Compound & Symmetry & System & Theory & Remark & tin-119 hyperfine tensor eigenvalue with the smallest absolute value [MHz] & A(¹¹⁹Sn) principal value (middle in magnitude) [MHz] & tin-119 hyperfine tensor eigenvalue with the largest absolute value [MHz] \\
\hline
rutile SnO2 & P42/mnm & Ag on Sn's site, charge -1, spin 1, about D2h symmetry, nucleus: Sn with 6 O at 2.06 to 2.07 Å, 5.86 Å from the atom with the most spin, mean of 12 alike & HSE & the isotropic part lacks core polarization & 3.45 & 3.86 & 4.02 \\